Simulation summary

* ThRhAl (P31m): DFT (r2SCAN) a-axis lattice constant 7.163 Å, c 4.158 Å
* D019 WCo3 (P63/mmc), (0001) surface, 4.0 Å film: DFT-PBE (remark: doubtful: it includes the strain energy of another functional's geometry) specific surface energy 2.88 J/m²
* MgBi$_2$O$_6$ (P4$_2$/mnm): DFT-PBEsol B$_0$ 134 GPa
* Ru2Cl3Br3 (Amm2), neutral Br vacancy (site 2 of 2), 32-atom cell: rev-vdW-DF2 average displacement of first-nearest-neighbor atoms away from the defect site 0.121 Å, maximum change in position of a host atom 0.185 Å
* ordered GaTe$_{0.5}$Se$_{0.5}$ (P3m1): PBE+D3(BJ) direction-averaged hole mass m$_h$ (harmonic mean) 0.178 m0
* ordered InP$_{0.5}$Sb$_{0.5}$ (R3m), (11$\bar{2}$0) surface plane, slab thickness = 4.4 Å: DFT-PBEsol CBM depth below vacuum 3.65 eV
* GaAlNAs (P3m1), neutral Al-on-Ga antisite, 36-atom cell, from the pure elements: DFT-PBE energy of formation -0.74 eV
* Mg$_4$CoNi (C222): DFT-PBEsol average volume per atom 16.6 Å^3/atom